Simulation summary

La2Pd2Ge (Immm) was studied in r2SCAN, where its mean Bader basin volume (La) equals 22.2 Å³, its mean Bader basin volume (Pd) equals 22.1 Å³ and its mean Bader basin volume (Ge) equals 25.1 Å³.

Within r2SCAN, WTeO6 (P2_1/c) is found to have a theoretical least direct gap of 2.37 eV and a theoretical band gap with spin-orbit coupling of 2.36 eV.

Y2CuAg3 (P4mm) was studied in r2SCAN, where its formation energy equals -0.3 eV/atom.

Sr3Ni4P4 (Immm) was studied in r2SCAN, where its width of hyperbolic range equals 0.00 eV and its mean interband ε2 from 800 to 2500 nm equals 19.

Within r2SCAN+rVV10, BaTiSe2S (P4/mmm) is found to have an interband ε2 (3 eV) of 4.1 and an interband ε2 (5 eV) of 8.2.

C12H10ClFN2O2 (P-1) was studied in r2SCAN+rVV10, where its electrons per atom (filled shells, N 2p) equals 3.6, its band centre from the valence band top (filled shells, N 2p) equals -5.05 eV, its electrons per atom (filled shells, Cl 3p) equals 5.0, its band centre from the valence band top (filled shells, Cl 3p) equals -3.42 eV, its electrons per atom (filled shells, F 2p) equals 5.3 and its band centre from the valence band top (filled shells, F 2p) equals -5.94 eV.

Within r2SCAN, Ta3Nb4Rh (P4/mmm) is found to have a nearest neighbours (Nb–Rh) of 2.79 Å and a nearest neighbours (Ta–Nb) of 2.83 Å.

Within r2SCAN+rVV10, ordered In0.5Al0.5Se (C2/c) is found to have a shear modulus of 14.1 GPa, a Young's modulus of 35.5 GPa, a Poisson ratio of 0.26, a density of 4.76 g/cm³, a hydrostatic bulk modulus of 22.0 GPa and a universal anisotropy index of 1.5.

Within r2SCAN, La9In4C (I4/m) is found to have a field gradient Vzz (In) of 4.25 ×10²¹ V/m², a field gradient's asymmetry (In) of 0.48, a quadrupole coupling size (In) of 79.4 MHz, a highest NQR line (In) of 13.0 MHz, a field gradient Vzz (C) of 0.64 ×10²¹ V/m² and a field gradient's asymmetry (C) of 0.00.

Within r2SCAN, HoMn6Ge6 (P6/mmm) is found to have a formation energy of -0.3 eV/atom.

PdPtAuAl (P4mm) was studied in r2SCAN, where its plasma frequency equals 6.98 eV, its rms Fermi velocity equals 10.1 ×10⁵ m/s, its resistivity times mean free path equals 10.8 ×10⁻¹⁶ Ω m², its lowest plasma frequency equals 6.57 eV, its highest plasma frequency equals 7.75 eV and its resistivity times mean free path along best axis equals 8.95 ×10⁻¹⁶ Ω m².

BaVWO6 (C2) was studied in r2SCAN+U, where its net magnetic moment equals 0.1 μB/atom.

Within r2SCAN, MnCo3 (P4/mmm) is found to have a states at the Fermi level of 0.69 per eV per atom.

YMg3Cu (Cmmm) was studied in r2SCAN, where its states at the Fermi level equals 0.52 per eV per atom.

Within r2SCAN+rVV10, BaAsS2 (P2_1/c) is found to have an electrons per atom (filled shells, Ba 5p) of 6.0, a band centre from the valence band top (filled shells, Ba 5p) of -12.78 eV, an electrons per atom (filled shells, As 4s) of 1.8, a band centre from the valence band top (filled shells, As 4s) of -10.69 eV, an electrons per atom (filled shells, As 4p) of 3.0 and an electrons per atom (filled shells, S 3p) of 4.9.

Within r2SCAN+SOC, PtGeF6 (C2/m) is found to have a r2SCAN gap with the coupling of 1.85 eV.